Computed values

Formula  Case  Functional  Remark  Free-surface segregation energy from its most stable form, which pushes one Co off its site into an interstice, in bulk CoSi2 (negative if bound) (solute on the CoSi2 fracture surface) [eV]
interstitial N at the Si-terminated CoSi$_{2}$(111)/Ta-terminated WC-type TaN(0001) coincidence interface  one solute atom per 0.86 nm², with TaN strained -2.2% and -2.2% to fit a 7:12 surface-cell match at 10.9° rotation  DFT (r2SCAN)  not checked against measurements; an idealized interface, with no sites tried inside the TaN; the conductor would break within itself first  -1.33